Calculated properties

Q: What does TPSS give for Ti substituting for In in a sheet of InSbSe3 (1 in 4) (remark: doubtful: the moment doesn't fit the electron count, so bands are partly filled on this k-mesh)?
A: The total magnetization of the cell is 0.778 Bohr magnetons and the maximum local spin moment is 0.579 Bohr magnetons.